1. digallium pentatelluride (Cmc2_1, No. 36): r2SCAN and r2SCAN+rVV10 (remark: signs depend on the cell's orientation) lattice contribution to the linear electro-optic coefficient r33 1.58 pm/V, lattice contribution to the linear electro-optic coefficient r13 0.21 pm/V, lattice contribution to the linear electro-optic coefficient r51 -2.07 pm/V, lattice contribution to the linear electro-optic coefficient r42 0.51 pm/V, lattice contribution to the linear electro-optic coefficient r23 0.09 pm/V